Calculated properties

formula  space group  case  theory  remark  result  observed
ZrMoSi2C4  P3m1  P3m1 order with 30% unlike pairs  DFT-HSE06  -  calculated band gap 0.0 eV  -
octafluoronaphthalene (C$_{10}$F$_8$)  -  -  rVV10  -  electron effective mass 6.62 m_0  -
RbCaLuF$_6$  P-6  -  DFT-HSE06  -  calculated lowest direct bandgap 9.592 eV  -
Pu (plutonium)  Fddd  (010) plane strained biaxially by +3.6%  HISS  doubtful: it relaxed to a cell whose proportions differ from the given one's by over 8%  calculated band gap 0.0 eV  unstrained Pu (γ, orthorhombic, Fddd): band gap = 0 eV (metallic, no gap)
Sr$_3$Ga$_3$Ge$_2$NbO$_{14}$  P321  -  DFT-HSE06  -  calculated band gap 5.2 eV  -
Pb$_2$Sn$_2$SeS$_3$  Cmmm  -0.5% uniaxial deformation along [001]  DFT-r2SCAN  -  cell parameter a 8.431 Å; b lattice parameter 11.91 Å; c 4.181 Å; volumetric mass density 6.539 g cm⁻³; mean nearest-neighbour (NN) spacing 2.952 Å; shortest Se–neighbor distance in the first coordination shell 3.005 Å  -
Y6CP2S3  C2/m  -  DFT-r2SCAN  -  shortest S–neighbor distance in the first coordination shell 2.762 Å; largest S–ligand distance in the first coordination shell 2.980 Å  -
wolframite-type NiMoO4  P2/c  +1.6% uniaxial strain along [010], other dimensions held  PBEsol+U  -  magnetization M 0.3 μB per atom  -
W$_4$Ni  I4/m  -3% biaxial strain in (001), no Poisson relaxation  MACE-MPA-0 (machine-learned potential)  -  E$_{strain}$ 43.88 meV atom⁻¹; mean in-plane stress σ$_∥$ (positive = tensile) -16.95 GPa  -
K$_2$BaMnV$_2$O$_8$  P-3m1  (11-20) plane strained biaxially by +2%  EV93  doubtful: the result may have an error that comes from the set-up or the analysis  electron effective mass 1.89 m_0  -
Pb$_3$CdSe$_4$  Amm2  under an applied pressure of 2 GPa  rev-vdW-DF2  doubtful  imaginary part of the refractive index at 589 nm 2.367  -
Ag$_2$GeTe$_3$  Cmc2$_1$  (100) plane strained biaxially by -1.5%  DFT-r2SCAN  -  E$_{strain}$ 2.936 meV atom⁻¹; mean in-plane stress σ$_∥$ (positive = tensile) -0.968 GPa  -
ZrZnPbAl  Pmmm  -2.4% biaxial strain in (001), no Poisson relaxation  optB86b-vdW  -  DOS near E$_F$ (about ±0.2 eV) 0.431 states/eV per atom  -
ZrTiVN$_3$  P3m1  -  DFT-r2SCAN  -  cell volume per atom 10 Å3/atom  -
Ti2TaMoC3  P-1  -1% biaxial strain in the (010) plane  PET-MAD-S 1.6 (machine-learned potential)  -  cell volume per atom 12 Å3/atom  -
Mg$_2$SnSe$_4$  Fd-3m  (001) plane strained biaxially by -0.8%  MS0  -  cell volume per atom 25 Å3/atom  -